Computed values

## Al3GaMg2O8 [C2/m]
DFT-PBE results
lattice parameter a: 10.00 Å
b-axis lattice constant: 5.757 Å
lattice constant c: 5.842 Å

## PtSi4 [P4/nbm], (101) facet, t_film = 7.3 Å
BLYP results
density of states within about 0.2 eV of the Fermi energy: 0.304 states/eV per atom

## HfTiVMoO8 [P2]
MACE-MPA-0 (machine-learned potential) results
volume per atom: 13 Å³ per atom

## Al2Ga3InP6 [P-4m2], Al_P× (site 1 of 3), supercell size: 24 atoms
DFT-PBE results
remark: doubtful: the moment doesn't fit the electron count, so bands are partly filled on this k-mesh
total spin moment ms of the cell: 0.506 μ_B
maximum local spin moment: 0.234 μ_B